DFT results

When the complex formed by the H interstitial and Mg substituting for Al in rhombohedral perovskite LaAlO3 is calculated with r2SCAN (remark: a level of Mg_Al–H_i may be missing), the metastable (-/2-) charge transition level above the VBM is 2.67 eV.